Calculated properties

harmonic transition-state theory on optB88-vdW//rev-vdW-DF2 run on *SiCl2F → *SiCl2 + *F on t-WSi2(112) (tetragonal phase, Si-terminated) (remark: the same calculation in rev-vdW-DF2 missed its lab check on barriers) finished: decadic logarithm of the forward rate coefficient in s⁻¹ at 200 °C = 3.1, decadic logarithm of the forward rate coefficient in s⁻¹ at 300 °C = 4.7, decadic logarithm of the forward rate coefficient in s⁻¹ at 400 °C = 5.8, log10 of the reverse reaction rate per site in s⁻¹ at unit coverages and 300 °C = 3.0
r²SCAN run on wurtzite-structure ZnO with 33.3% of its cation sites occupied by Mg, (0001) film, +2% epitaxial strain, one Zn32Mg16O48 SQS supercell (remark: not checked against measurements) finished: a-axis length = 3.312 angstrom, c-axis length = 5.053 angstrom
one-shot HSE06 on r2SCAN+rVV10 orbitals and geometries run on freestanding (110)-oriented monoclinic HfO2 (P21/c) thin film with a thickness of 8 cation layers, H2O adsorbed on both faces, 4 per 38 Å² on each (remark: this method missed its lab check; some molecules are loosely bound and turn easily; sensitive to the arrangement of H; the k-mesh can miss a band edge) finished: ionisation potential from the bulk valence band maximum averaged over the two faces = 7.42 eV
r2SCAN + transition-state theory run on vacant O site in amorphous In–Ga–Zn oxide (In:Ga:Zn = 2:1:2), number of atoms: 161, sample index: 6 (remark: a learned potential made the glass; not checked against measurements; corrected for the glass's own relaxation) finished: log10 of the defect diffusion coefficient in cm²/s for charge state +2 at 100 °C = -24.0, log10 of the defect diffusion coefficient in cm²/s for charge state +2 at 200 °C = -19.4, log10 of the defect diffusion coefficient in cm²/s for charge state +2 at 300 °C = -16.3, log10 of the defect diffusion coefficient in cm²/s for charge state +2 at 400 °C = -14.2
HISS run on O vacancy with added N near the amorphous Al2O3/amorphous In3GaZn2O8 interface, 6.7 Å from interface 2 on the amorphous In3GaZn2O8 side (remark: one site in one model; includes a wider rearrangement of the stack; an unsure charge correction; the same calculation in HSE06 missed its lab check) finished: (+4/+2) charge transition level above the VBM of amorphous In3GaZn2O8 = 2.07 eV, (+4/+1) charge transition level above the VBM of amorphous In3GaZn2O8 = 2.12 eV
transition-state theory with Eckart tunneling on PBE0-D3(BJ)//ωB97X-D3(BJ) run on the gas-phase ligand exchange WF6 + SiH2Cl2 → WClF5 + SiH2ClF (remark: not checked against measurements) finished: base-10 logarithm of the limiting high-pressure rate constant k_∞ in cm³ molecule⁻¹ s⁻¹ at 100 °C = -32.2, base-10 logarithm of the limiting high-pressure rate constant k_∞ in cm³ molecule⁻¹ s⁻¹ at 200 °C = -28.5, base-10 logarithm of the limiting high-pressure rate constant k_∞ in cm³ molecule⁻¹ s⁻¹ at 300 °C = -26.0, base-10 logarithm of the limiting high-pressure rate constant k_∞ in cm³ molecule⁻¹ s⁻¹ at 400 °C = -24.3
rev-vdW-DF2//r2SCAN+rVV10 run on CH3-terminated a-SiO2 (a proxy for SiOCH, with Si-CH3 and OH coverages of 2.8 and 1.4 nm⁻², respectively) holding the species formed in O-H* + MoF6 → O-MoF5* + HF, H2 adsorbed, 1.45 nm² of surface per supercell (remark: not checked against measurements; one patch of a glass that a learned potential made; the slab may have a lower form) finished: molecular ΔE_ads (negative for binding) = -0.11 eV
r2SCAN with half a core hole run on amorphous form of InGaZnO4, O atom (neighbours Ga at 1.85 Å (which has 5 O), In at 2.14 Å (6 O), In at 2.24 Å (6 O)), defect-free, melt-quenched sample 2, broadened by 1 eV, energy scale aligned to the experimental peak of ZnO (remark: not checked against measurements; a learned potential made the glass) finished: X-ray absorption cross-section σ at O K-edge peak 1 of 6 = 0.94 Mb, O K-edge absorption cross section at the 2nd of 6 peaks = 0.83 Mb, O K-edge XAS peak height (absolute cross section, 3rd of 6 peaks) = 0.69 Mb, O K-edge absorption cross section at the 4th of 6 peaks = 0.80 Mb, O K-edge absorption cross section at the 5th of 6 peaks = 0.81 Mb, O K-edge absorption cross section at the 6th of 6 peaks = 0.39 Mb
rev-vdW-DF2 run on surface step Mo(CO)(ads) → Mo(ads) + CO(ads) on Mo5Si3(110) with Si termination (remark: this method missed its lab check) finished: activation energy from the adsorbed reactant = 1.43 eV
HSE run on interstitial H near the interface of nitrided SiO2 on 4H-SiC(11-20), 3.8 Å into the 4H-SiC from interface 2, bonded to 1 C + 1 Si at charge +1, bonded to 3 Si at charge -1 (remark: one site in one model; a metastable level; this method missed its lab check) finished: Fermi level above the 4H-SiC VBM at which charge states +1 and 0 have equal formation energy = 2.45 eV, energy of the 4H-SiC CBM above the +1/0 transition level = 0.68 eV, (+1/0) charge transition level above the VBM of amorphous SiO2 = 5.05 eV, thermodynamic transition level (+1/0), energy below the conduction band minimum of amorphous SiO2 = 2.43 eV, Fermi level above the 4H-SiC VBM at which charge states 0 and -1 have equal formation energy = 1.17 eV, energy of the 4H-SiC CBM above the 0/-1 transition level = 1.97 eV
r2SCAN-D4/SMD//B3LYP-D4 run on HO2⁻-induced Si–O scission in Si(OSiH3)2F-OSiH3 (a cluster mimicking SiO2) in aqueous medium via a pathway that preserves the reagent's O–O bond, associative pathway, 3 additional explicit waters, etchant concentration 1 mol/L (remark: this method missed its lab check) finished: Δ‡G at 25 °C (greatest increase from the reactants or any preceding local minimum, counting those off the path) = 64.1 kJ mol⁻¹, log10(k_Eyring/s⁻¹) per bond at 25 °C with 1 mol/L etchant = 1.6
RPBE run on alpha-Ti [P63/mmc], Mo migration by the vacancy mechanism, path: the lowest for long-range travel, on Ti's site, paired with a vacancy of Ti finished: migration energy ΔE_m = 0.39 eV
harmonic transition-state theory on optB88-vdW//rev-vdW-DF2 run on reaction H2* + F* → HF* + H* on Ru(0001) precovered with 5.9 I per nm², slab area 1.02 × 10⁻¹⁴ cm² per cell (remark: the same calculation in rev-vdW-DF2 missed its lab check on clean surfaces' barriers; the barrier may be too high, as the path starts above the reactants' lowest state) finished: log10 k_fwd (s⁻¹ per site, unit coverages) at 200 °C = 2.7, log10 k_fwd (s⁻¹ per site, unit coverages) at 300 °C = 4.3, log10 k_fwd (s⁻¹ per site, unit coverages) at 400 °C = 5.5, log10 of the reverse reaction rate per site in s⁻¹ at unit coverages and 300 °C = 7.3
r2SCAN ΔSCF on r2SCAN+rVV10 geometries run on pristine (0001) facet of α-phase Al2O3, Br atom (bonded to Al of the surface) of reacted HBr (split into Br (on Al) and H (on O)), 0.73 nm⁻² coverage (remark: not checked against measurements; other products may be lower) finished: Br 3d5/2 binding energy shift relative to Br bonded to H in gas-phase HBr = -3.44 eV, Br 3d5/2 BE shift, initial-state part (reference: Br bonded to H in gas-phase HBr) = -1.87 eV, Br 3d5/2 BE shift due to final-state effects, referenced to Br bound to H in HBr vapor = -1.57 eV
GGA-PBEsol run on scandium-doped tetragonal Hf0.5Zr0.5O2 (P42/nmc), 6.25% of cation sites, with O vacancies on 1.56% (compensating) plus 3.12% (uncompensated) of O sites, 0 GPa, Hf15Zr15Sc2O61 quasirandom supercell, single configuration (remark: not checked against measurements) finished: shortest pseudocubic lattice parameter = 5.058 angstrom, length of the middle pseudocubic axis = 5.060 angstrom, longest pseudocubic lattice constant = 5.141 angstrom
B3LYP-D4/C-PCM run on second intermediate in the aqueous oxidation of the Ge-Si bond of Ge(SiH3)(OH)2-SiH3 (a cluster model of SiGe) by HO2⁻, no further explicit waters, etchant at 1 mol/L, multistep oxidation; at this point: with the bond broken and nothing in its place finished: distance between the central Ge and the leaving Si = 5.031 angstrom
PBE0-D3(BJ)/SMD//B3LYP-D4 run on the aqueous reaction CH3C(O)OOH + SiHF(SiH3)2 → CH3COOH + SiF(OH)(SiH3)2, undissociated molecules at 1 mol/L in pure water, no explicit solvent (remark: checked against only a few measurements) finished: Δ_rG(25 °C) = -426.4 kJ mol⁻¹
DD-RSH-CAM run on wurtzite BeO [P63mc], Cu on Be's site finished: distance between Cu and its nearest neighbor O in the -1 charge state = 1.94 angstrom, off-centre displacement of the Cu atom at charge -1 = 0.03 angstrom, distance between Cu and its nearest neighbor O in the -3 charge state = 1.94 angstrom, off-centre displacement of the Cu atom at charge -3 = 0.12 angstrom
HSE run on cubic diamond (C), interstitial silver (remark: a lower state may be missing; a further charge may be stable; this method missed its lab check) finished: highest stable charge state = 1 e, minimum stable charge state = -1 e
r2SCAN-D4//ωB97X-D3(BJ) run on SOCl + O⁻ channel of DEA to gaseous SO2Cl (remark: not checked against measurements) finished: thermochemical threshold at 0 K = 2.35 eV
r2SCAN+rVV10 run on polar o-HfO2 co-doped with cation-site Ta (12.5%) and anion-site N (6.25%), fully relaxed, one Hf28Ta4O60N4 SQS, lowest unconstrained polarization switching pathway found for 32 f.u. (remark: not checked against measurements) finished: activation barrier for ferroelectric switching = 60.6 meV per formula unit
ωB97X-D3(BJ) run on gaseous RuCl2(CO)4, name: tetracarbonyldichlororuthenium finished: vibrational zero-point energy = 1.013 eV
r2SCAN+rVV10//rev-vdW-DF2 run on the reaction Ru(Me-amd)2(CO)2(g) + 2 [Al(CH3)2Cl]2(g) → RuAl2(s) + 2 Al(CH3)Cl2(g) + 2 CH3CHNCH3(g) + CH2NH(g) + HCN(g) + 2 CO(g) + 6 CH3(g), Me-amd: N,N'-dimethylacetamidinate (remark: this method missed its lab check, putting depositions too far uphill) finished: ΔE_rxn (electronic) = 15.98 eV, ΔG_rxn (200 °C, each gas at 1 bar) = 7.12 eV, ΔG_rxn (300 °C, each gas at 1 bar) = 5.50 eV, ΔG_rxn (400 °C, each gas at 1 bar) = 3.90 eV
r2SCAN-D4//ωB97X-D3(BJ) run on reaction Mg(NH2)2(g) + e⁻ → Mg(NH2)⁺(g) + NH2(g) + 2e⁻ (remark: not checked against measurements) finished: thermochemical threshold at 0 K = 10.53 eV